| Crystal | System | Functional | Remark | Result |
|---|---|---|---|---|
| aminated m-HfO2(001) with 3.8 bridging NH2/nm² and 3.8 bridging OH/nm² | reaction O-H* + HfCl4 → O-HfCl3* + HCl, surface cell area 1.06 nm², p = 10 Pa | transition-state theory on ωB97M-V//r2SCAN+rVV10 | r2SCAN+rVV10 missed its lab check on sticking probabilities; the slab has a lower form | log10 of net reaction events per site per second at 150 °C, disregarding competing reactions -0.5; log10 of net reaction events per site per second at 250 °C, disregarding competing reactions 2.0; log10 of net reaction events per site per second at 350 °C, disregarding competing reactions 3.6; log10 of net reaction events per site per second at 450 °C, disregarding competing reactions 4.0 |
| clean ruthenium (0001) surface | reaction Hf(NMe2)4 → C8H23HfN4* + H* (by C-H scission; Hf(NMe2)4 = tetrakis(dimethylamido)hafnium) at a full inhibitor layer of pentanenitrile (bound by BuCN → C5H8N* + ½ H2; 2.5 per nm²), less one molecule per cell,, surface cell area 1.57 nm², p = 10 Pa | transition-state theory on r2SCAN+rVV10 | not checked against measurements; a higher saddle may lie on the way; an unconfirmed saddle; assumes that the H is carried off; no path to this product was searched; with estimated vibrations | log10 of net reaction events per site per second at 150 °C, disregarding competing reactions 4.1; log10 of net reaction events per site per second at 250 °C, disregarding competing reactions 4.1; log10 of net reaction events per site per second at 350 °C, disregarding competing reactions 4.0 |